Simulation summary

| Crystal | Case | Functional | Remark | Reaction energy of the ligand uptake step [eV] |
|---|---|---|---|---|
| m-HfO₂(1̄11) fluorinated to 18.3 F per nm² | reaction Hf* + TMEDA(g) → Hf(TMEDA)* (TMEDA = tetramethylethylenediamine) at a top Hf atom (originally bonded to already come out onto the surface, 6.3 Å from its site, and has 6 F), in a rebuilt form of the surface, 1.31 nm² cell | RPBE//r2SCAN+rVV10 | not checked against measurements; the surface has many rebuilt forms, and lower ones may exist; the surface is metastable, as it has a lower form | -0.34 |
| fluorinated α-Al₂O₃ (0001) surface with an F coverage of 15.3 nm⁻² | reaction Al* + en(g) → Al(en)* (en = ethylenediamine) at a top Al atom (originally bonded to 3 O and 3 F), 1.37 nm² cell | r2SCAN+rVV10 | not checked against measurements | -0.61 |